First-principles data

Calculations on RuIr in P-6m2, no. 187 with LDA (remark: doubtful: it includes the strain energy of another functional's geometry) yield an energy of formation of 0.0 eV per atom. Calculations on EuIn$_{2}$Bi$_{2}$ in P-3m1, no. 164 with PBEsol yield a volume of 32 Å³ per atom. With PBE, we obtain for SiSe$_{2}$(110) surface in I-42d, no. 122 (10.0 Å thick layer) an electron affinity of 4.2 eV. Calculations on 9R-ZnS(11-20) surface (7.6 Å thick layer) with HSE06 yield a computed band gap of 3.9 eV. In experiments on bulk ZnS (phase not stated), the band gap is 3.6 eV (300 K). Calculations on CuNiSe2 in P3m1 with PBE yield a density of states within about 0.4 eV of the Fermi level of 0.556 states/eV per atom. Calculations on W$_{2}$Mo(010) surface in Cmmm, no. 65 (14.3 Å thick layer) with r2SCAN yield a work function of 3.9 eV. Calculations on NaAuTe(11-20) surface in P6$_{3}$/mmc, no. 194 (9.4 Å thick layer) with PBE yield an electron affinity of 3.2 eV. With PET-OMAD-S (machine-learned potential), we obtain for V$_{12}$CdHgGe$_{2}$ in Fm-3, no. 202 a shear modulus (Hill average) of 54.62 GPa, a Young's modulus (Hill average) of 147.9 GPa, a highest zone-centre vibration of the computed cell of 258.2 cm⁻¹ and an energy of mixing from V6HgGe and V6CdGe in the Pm-3 structure of -0.259 meV/atom.